Computed values

We ran RPBE//r2SCAN+rVV10 on the reaction O(surface) + H2S(g) → S(surface) + H2O(g) on pristine m-ZrO$_2$($\bar{1}$11) after substitution of S for 10.5 O/nm² (surface unit cell of 1.33 nm²) (remark: not checked against measurements; a rebuilt layer, which a real surface needn't reach) and found that its mean reaction energy (from zero up to this coverage) is 0.54 eV and its mean reaction energy (from 6.8 per nm² up to this coverage) is 0.79 eV.
When beta-Ga$_2$O$_3$ (C2/m) containing 1.6×10²¹ titanium atoms per cubic centimeter in place of 4.17% of its gallium atoms (r2SCAN cell dimensions of the dopant-free crystal, periodic neutral dopants on 6-coordinate sites with O ligands, local point group m, spin-orbit effects excluded) is calculated with TASK on r2SCAN geometries (remark: not checked against measurements), the mean energy of the second-lowest majority-spin Ti d level in the conduction band (above the valence band edge) is 7.08 eV, the bottom of the second-lowest majority-spin Ti d level in the conduction band (above the valence band edge) is 6.67 eV, the top of the second-lowest majority-spin Ti d level in the conduction band (above the valence band edge) is 7.60 eV, the filling of the second-lowest majority-spin Ti d level in the conduction band is 0.0 % and the share on Ti of the second-lowest majority-spin Ti d level in the conduction band is 47 %.
When the etch reaction AlF3(s) + 3 H(Me2amd)(g) → Al(Me2amd)3(g) + 3 HF(g) (Me2amd = N,N'-dimethylacetamidinate) of bulk AlF3 (R-3c) is calculated with HSE06-D3(BJ)//r2SCAN+rVV10 (remark: only r2SCAN+rVV10 has a lab check's verdict), the overall reaction energy per atom removed is 3.87 eV.
When a magnesium–hydrogen defect pair (Mg$_{Si}$–H$_{i}$) in quartz (silicon dioxide) (#154) (N↑ − N↓ equivalent to 0 μB at q = +1 and 1 μB at q = 0, higher-lying local minimum at q = +1) is calculated with r2SCAN (remark: it has rearranged away from the named sites), the mass-weighted displacement ΔQ between the charge states (+1/0) is 11.87 amu^½ Å and the largest displacement of an atom between the charge states (+1/0) is 1.41 Å.